Task: estimate the r²SCAN+rVV10 result for Y2CuZnSb2O2 (P-4m2).
Answer: electronic density of states near the Fermi level (within about 0.2 eV) 0.147 states/eV per atom

Q: What does evGW@r²SCAN give for the strontium tin selenide SrSnSe$_{2}$ (R-3m)?
A: The calculated direct gap E$_{g}$,dir is 1.736 eV.

Task: estimate the RPA@r²SCAN result for the sodium indium sulfide NaInS$_{2}$ (P-3m1).
Answer: enthalpy of formation -1.17 eV per atom

Task: estimate the PBEsol result for ordered Ta$_{0.5}$Nb$_{0.5}$B$_{2}$ (Pmmm) (1 + 1 superlattice).
Answer: ρ(300 K) 9.7 μΩ cm

Q: What does PBEsol give for Pt4Al3GaGe4 (P-43m)?
A: The maximum zone-centre vibrational frequency of the computational cell is 272.1 cm^-1 and the mixing energy relative to PtGaGe and PtAlGe in the F-43m structure is -0.777 meV per atom.

Task: estimate the PBEsol result for ordered Mg$_{0.75}$Zn$_{0.25}$Se$_{0.25}$Te$_{0.75}$ (Cm) (+1.5% biaxial strain in the (100) plane, other dimensions held).
Answer: calculated band gap 1.49 eV

Task: estimate the SevenNet-0 (machine-learned potential) result for the yttrium gallium aluminum nitride YGa$_{2}$AlN$_{4}$ (Pmm2).
Answer: V/N 12.9 Å³ per atom

Task: estimate the LDA result for the cadmium thallium fluoride CdTlF$_{6}$ (P-1).
Answer: electronic density of states near the Fermi level (within about 0.2 eV) 1.125 states/eV per atom

Task: estimate the r²SCAN result for ZrTaPt intermetallic (P4/nmm).
Answer: min. optical phonon freq. at Γ (imag. as negative) 53.38 cm^-1

Q: What does PBEsol give for the barium bismuth tantalum oxide Ba$_{2}$BiTaO$_{6}$ (C2/m) (+3% biaxial strain in the (100) plane, other dimensions held)?
A: The energy relative to the unstrained structure is 26.70 meV per atom and the average in-plane stress (tensile positive) is 8.472 GPa.

Q: What does rVV10 give for the indium gallium selenide InGaSe$_{3}$ (P2$_{1}$/m)?
A: The arithmetic mean of the Voigt and Reuss shear moduli is 9.18 GPa, the Hill-averaged Young's modulus is 24.71 GPa and the VRH Poisson's ratio is 0.347.

Q: What does HSE06 give for TaNb$_{2}$Cr$_{2}$Mo intermetallic (Cmmm)?
A: The electronic density of states near the Fermi level (within about 0.2 eV) is 0.594 states/eV per atom.

Task: estimate the HSE06 result for KVOBr$_{3}$Cl (P1).
Answer: calculated band gap 2.02 eV

Q: What does PBEsol give for the lithium cadmium tin sulfide Li$_{2}$CdSnS$_{4}$ (I-42m) (-3% biaxial strain in the (001) plane)?
A: The energy relative to the unstrained structure is 7.386 meV per atom and the average in-plane stress (tensile positive) is -1.834 GPa.

Q: What does PET-OMat-S (machine-learned potential) give for ordered PbGe$_{0.25}$Sn$_{0.75}$ (P-43m)?
A: The V/N is 38.6 Å³ per atom.

Task: estimate the HSE06 result for Ti$_{2}$W$_{3}$ intermetallic (R-3m) (+1% biaxial strain in the (0001) plane).
Answer: calculated band gap 0.00 eV

Q: What does PBEsol give for the copper silver silicide Cu$_{5}$AgSi (P4/mmm)?
A: The calculated band gap is 0.00 eV.

Q: What does r²SCAN+D4 give for Te2SeSO8 (No. 8)?
A: The orientationally averaged effective hole mass (harmonic average) is 3.510 mₑ.

Task: estimate the PBEsol+DMFT result for MgZrCo (Cmcm) (at 3 GPa).
Answer: calculated band gap 0.00 eV

Task: estimate the r²SCAN result for the barium tin lead oxide Ba$_{2}$SnPbO$_{6}$ (C2/m).
Answer: min. optical phonon freq. at Γ (imag. as negative) 40.42 cm^-1

Task: estimate the PBEsol result for CaCdPH (R-3m) (on the lattice of CaZnPH) (remark: without LO-TO splitting).
Answer: maximum zone-center phonon frequency (no LO-TO splitting) 1250 cm^-1

Q: What does LDA give for the lanthanum nickel silicide LaNi$_{2}$Si$_{2}$ (I4/mmm) (on the lattice of ScNi2Si2)?
A: The calculated band gap is 0.00 eV.

Task: estimate the PBEsol result for Y$_{2}$GeMoO$_{8}$ (I-4).
Answer: V/N 11.8 Å³ per atom

Q: What does WC give for the zirconium titanium tin silicide Zr$_{3}$Ti$_{3}$Sn$_{2}$Si (P-62m)?
A: The electronic density of states near the Fermi level (within about 0.2 eV) is 0.548 states/eV per atom.